amorphous Nb73Ge27 oxide | r2SCAN+rVV10 (remark: a learned potential made the glass) | average Born dynamical charge of germanium: 3.88 e | average Born dynamical charge of niobium: 6.03 e | average Born dynamical charge of oxygen: -2.30 e
a-Ta₀.₄₃Zr₀.₄₃Y₀.₁₄O₂.₁₄₅ | r2SCAN+rVV10 (remark: a learned potential made the glass) | average Born dynamical charge of oxygen: -2.48 e | average Born dynamical charge of tantalum: 5.91 e | average Born dynamical charge of yttrium: 4.06 e | average Born dynamical charge of zirconium: 5.22 e
amorphous Pb36Zr34Al30 oxide | r2SCAN+rVV10 (remark: a learned potential made the glass) | average Born dynamical charge of aluminum: 2.87 e | average Born dynamical charge of oxygen: -2.42 e | average Born dynamical charge of lead: 2.94 e | average Born dynamical charge of zirconium: 4.90 e
a-Y₂O₃–Al₂O₃–SiO₂ (24 mol% Y₂O₃, 21 mol% Al₂O₃, 55 mol% SiO₂) | r2SCAN+rVV10 (remark: a learned potential made the glass) | average Born dynamical charge of aluminum: 2.71 e | average Born dynamical charge of oxygen: -1.87 e | average Born dynamical charge of silicon: 3.16 e | average Born dynamical charge of yttrium: 3.61 e
a-Si₀.₆₉La₀.₂₁Al₀.₁O₁.₈₄₅ | r2SCAN+rVV10 (remark: a learned potential made the glass) | average Born dynamical charge of aluminum: 2.73 e | average Born dynamical charge of lanthanum: 3.90 e | average Born dynamical charge of oxygen: -1.81 e | average Born dynamical charge of silicon: 3.25 e
a-Zr₀.₄₇Hf₀.₂₉Y₀.₁₉Ti₀.₀₅O₁.₉₀₅ | r2SCAN+rVV10 (remark: a learned potential made the glass) | average Born dynamical charge of hafnium: 4.94 e | average Born dynamical charge of oxygen: -2.52 e | average Born dynamical charge of titanium: 4.64 e | average Born dynamical charge of yttrium: 3.98 e | average Born dynamical charge of zirconium: 5.07 e
amorphous Hf83Lu17 oxynitride with 50% N | r2SCAN+rVV10 (remark: a learned potential made the glass) | average Born dynamical charge of hafnium: 4.83 e | average Born dynamical charge of lutetium: 3.78 e | average Born dynamical charge of nitrogen: -3.32 e | average Born dynamical charge of oxygen: -2.74 e
a-Si₀.₃₄Nb₀.₃₃Ta₀.₂₈Pb₀.₀₅O₂.₂₅₅ | r2SCAN+rVV10 (remark: a learned potential made the glass) | average Born dynamical charge of niobium: 5.59 e | average Born dynamical charge of oxygen: -2.21 e | average Born dynamical charge of lead: 3.07 e | average Born dynamical charge of silicon: 3.89 e | average Born dynamical charge of tantalum: 5.81 e
a-ZrSiOxNy (Zr:Si = 67:33, O:N = 78:22) | r2SCAN+rVV10 (remark: a learned potential made the glass) | average Born dynamical charge of nitrogen: -2.82 e | average Born dynamical charge of oxygen: -2.39 e | average Born dynamical charge of silicon: 3.56 e | average Born dynamical charge of zirconium: 4.91 e
amorphous Sb45Ag5Se50 | r2SCAN+rVV10 (remark: a learned potential made the glass) | average Born dynamical charge of silver: 1.04 e | average Born dynamical charge of antimony: 2.35 e | average Born dynamical charge of selenium: -2.22 e
a-Ge₀.₂₈As₀.₂₁Se₀.₅₁ | r2SCAN+rVV10 (remark: a learned potential made the glass) | average Born dynamical charge of arsenic: 0.55 e | average Born dynamical charge of germanium: 2.23 e | average Born dynamical charge of selenium: -1.45 e
a-Ge₀.₁₇Te₀.₃₃Se₀.₅ | r2SCAN+rVV10 (remark: a learned potential made the glass) | average Born dynamical charge of germanium: 2.56 e | average Born dynamical charge of selenium: -1.20 e | average Born dynamical charge of tellurium: 0.50 e
a-Si₀.₉₅B₀.₀₅O₁.₉₇₅ | r2SCAN+rVV10 (remark: a learned potential made the glass) | average Born dynamical charge of boron: 2.19 e | average Born dynamical charge of oxygen: -1.60 e | average Born dynamical charge of silicon: 3.20 e
a-ZrSrAlLaOxNy (Zr:Sr:Al:La = 45:33:17:5, O:N = 62:38) | r2SCAN+rVV10 (remark: a learned potential made the glass) | average Born dynamical charge of aluminum: 2.65 e | average Born dynamical charge of lanthanum: 3.94 e | average Born dynamical charge of nitrogen: -2.93 e | average Born dynamical charge of oxygen: -2.41 e | average Born dynamical charge of strontium: 2.55 e | average Born dynamical charge of zirconium: 4.33 e
a-In₀.₆₇Mg₀.₁₉W₀.₁₄O₁.₆₁₅ | r2SCAN+rVV10 (remark: a learned potential made the glass) | average Born dynamical charge of indium: 3.31 e | average Born dynamical charge of magnesium: 2.15 e | average Born dynamical charge of oxygen: -2.12 e | average Born dynamical charge of tungsten: 5.67 e
amorphous 59.9HfO₂–27.1SiO₂–13Al₂O₃ (mol%) | r2SCAN+rVV10 (remark: a learned potential made the glass) | average Born dynamical charge of aluminum: 2.94 e | average Born dynamical charge of hafnium: 4.70 e | average Born dynamical charge of oxygen: -2.11 e | average Born dynamical charge of silicon: 3.44 e
a-Zr₀.₈₅Hf₀.₁₅Ox | r2SCAN+rVV10 (remark: a learned potential made the glass) | average Born dynamical charge of hafnium: 5.11 e | average Born dynamical charge of oxygen: -2.59 e | average Born dynamical charge of zirconium: 5.18 e
a-SiCaOxNy (Si:Ca = 53:47, O:N = 84:16) | r2SCAN+rVV10 (remark: a learned potential made the glass) | average Born dynamical charge of calcium: 2.36 e | average Born dynamical charge of nitrogen: -2.17 e | average Born dynamical charge of oxygen: -1.88 e | average Born dynamical charge of silicon: 3.04 e
a-Hf₀.₅₃Sr₀.₄₇O₁.₅₃ | r2SCAN+rVV10 (remark: a learned potential made the glass) | average Born dynamical charge of hafnium: 4.46 e | average Born dynamical charge of oxygen: -2.32 e | average Born dynamical charge of strontium: 2.51 e
amorphous La39Hf33Zr28 oxide | r2SCAN+rVV10 (remark: a learned potential made the glass) | average Born dynamical charge of hafnium: 4.86 e | average Born dynamical charge of lanthanum: 4.23 e | average Born dynamical charge of oxygen: -2.58 e | average Born dynamical charge of zirconium: 5.01 e
a-Si₀.₅₆Al₀.₃₆Mg₀.₀₈O₁.₇₄ | r2SCAN+rVV10 (remark: a learned potential made the glass) | average Born dynamical charge of aluminum: 2.70 e | average Born dynamical charge of magnesium: 2.07 e | average Born dynamical charge of oxygen: -1.67 e | average Born dynamical charge of silicon: 3.15 e
a-Hf₀.₅₂Ba₀.₄₈O₁.₅₂ | r2SCAN+rVV10 (remark: a learned potential made the glass) | average Born dynamical charge of barium: 2.74 e | average Born dynamical charge of hafnium: 4.34 e | average Born dynamical charge of oxygen: -2.35 e
a-SiAlOxNy (Si:Al = 87:13, O:N = 57:43) | r2SCAN+rVV10 (remark: a learned potential made the glass) | average Born dynamical charge of aluminum: 2.75 e | average Born dynamical charge of nitrogen: -2.18 e | average Born dynamical charge of oxygen: -1.82 e | average Born dynamical charge of silicon: 3.20 e
a-Si₀.₃₅Zr₀.₁₅Te₀.₅O₂ | r2SCAN+rVV10 (remark: a learned potential made the glass) | average Born dynamical charge of oxygen: -2.03 e | average Born dynamical charge of silicon: 3.64 e | average Born dynamical charge of tellurium: 4.04 e | average Born dynamical charge of zirconium: 5.16 e